Computed values

Within r2SCAN, lanthanum chromate(V) (space group No. 15) is found to have a volume of 13.4 Å³ per atom. LuNiGa5 (space group No. 123) (+4.5% (001) biaxial strain) was studied in HSE06, where its volume equals 18.0 Å³ per atom.